DFT results

Formula, System, Functional, Result
the first intermediate in the aqueous cleavage of the Ta-O bond of TaO(OH)2-OTaO(OH)2 (a cluster model of Ta2O5) by HF, "6 further explicit waters, etchant at 1 mol/L, a path on which the metal first binds the new group; at this point: with the bond whole and a new group other than water on the metal", B3LYP-D4/C-PCM, Ta–O(leaving group) distance 1.906 angstrom; Ta-F bond length (entering group) 1.971 angstrom; ∠(new ligand–central atom–leaving group) 163 degrees
gas-phase reaction Ta(CH3)3Cl2 + HCOOH → Ta(HCOO)(CH3)2Cl2 + CH4, -, ωB97X-D3(BJ), length of the newly formed Ta–O bond in the first product 2.05 angstrom; Mayer bond order of the first product's new tantalum–oxygen bond 1.04; q_Hirshfeld(Ta) in product 1 0.70 e; length of the new hydrogen–carbon bond in the second reaction product 1.10 angstrom; MBO of the newly formed H–C bond in product 2 1.00
gas-phase reaction Ta(CH3)3Cl2 + CH3OH → Ta(CH3O)(CH3)2Cl2 + CH4, -, ωB97X-D3(BJ), length of the newly formed Ta–O bond in the first product 1.85 angstrom; Mayer bond order of the first product's new tantalum–oxygen bond 1.21; q_Hirshfeld(Ta) in product 1 0.69 e; length of the new hydrogen–carbon bond in the second reaction product 1.10 angstrom; MBO of the newly formed H–C bond in product 2 1.00
the first intermediate in the aqueous cleavage of the Ta-O bond of TaO(OH)2-OTaO(OH)2 (a cluster model of Ta2O5) by HF2⁻, "6 further explicit waters, etchant at 1 mol/L, a path on which the metal first binds the new group; at this point: with the bond whole and a new group other than water on the metal", B3LYP-D4/C-PCM, Ta–O(leaving group) distance 1.932 angstrom; Ta-F bond length (entering group) 2.028 angstrom; ∠(new ligand–central atom–leaving group) 86 degrees
the third intermediate in the aqueous cleavage of the Ta-O bond of TaO(OH)2-OTaO(OH)2 (a cluster model of Ta2O5) by acetic acid, "3 further explicit waters, etchant at 1 mol/L, a path on which the metal first binds the new group; at this point: with the bond whole and a new group other than water on the metal", B3LYP-D4/C-PCM, Ta–O(leaving group) distance 2.588 angstrom
transition state for the gas-phase protolysis reaction Ta(CH3O)4(NH2) + NH3 → Ta(CH3O)3(NH2)2 + CH3OH, singlet path, ωB97X-D3(BJ), Ta···O separation in the bond undergoing cleavage 2.24 angstrom; MBO(Ta–O) for the breaking bond 0.46; H···N separation in the bond undergoing cleavage 1.36 angstrom; MBO(H–N) for the breaking bond 0.41; forming Ta–N bond length 2.21 angstrom; MBO(Ta···N) for the bond being formed 0.70